{"formula": "SrMg2FeH8", "sg": "P-3m1", "case": "(10-10) surface, 3.9 Å film", "xc": "MACE-MPA-0 (machine-learned potential)", "γ_surf [J/m²]": 0.57}
{"formula": "Sb2S3", "sg": "R-3m", "xc": "PBE+D3(BJ)", "unit cell dimension a [angstrom]": 3.884, "c lattice constant [angstrom]": 27.15, "crystallographic density Dx [g/cm^3]": 4.771, "mean nearest-neighbour (NN) spacing [angstrom]": 2.708, "average spacing between adjacent layers [angstrom]": 9.051, "expt.": "Sb2S3 (Pnma): density = 4.6 g/cm³ (293 K)"}